Compound & Symmetry & Functional & Reflectance at 450 nm [%] & Reflectance at 550 nm [%] & Reflectance at 633 nm [%] & Reflectance at 650 nm [%] \\
\hline
Ba2PtS3 & Immm & r2SCAN+rVV10 & 18 & 22 & 27 & 28 \\
Mg3NiAu4 & P4/mmm & r2SCAN meta-GGA & 77 & 75 & 74 & 74 \\
Sc2PdGa & Pmma & r2SCAN meta-GGA & 43 & 51 & 51 & 51 \\
RbPaPo3 & P63/mmc & r2SCAN+rVV10 & 28 & 28 & 33 & 35 \\
SmAsS & Pnma & r2SCAN meta-GGA & 36 & 44 & 45 & 44 \\
Fe4Pt5Ag & P4/mmm & r2SCAN meta-GGA & 59 & 60 & 58 & 59 \\
CuAmSe2 & P3m1 & r2SCAN meta-GGA & 23 & 19 & 21 & 21 \\
Fe6AlSi & P4/mmm & r2SCAN meta-GGA & 52 & 52 & 53 & 52 \\